DFT results

AgCaLaTe$_3$ (space group #11) / r2SCAN+rVV10 / electron density of states mass 0.50 m_e / effective density of conduction states at 300 K 8.9e+18 per cm³ / distance to the next conduction band 0.25 eV / hole mass 0.63 m_e / hole density of states mass 0.78 m_e / effective density of valence states at 300 K 1.7e+19 per cm³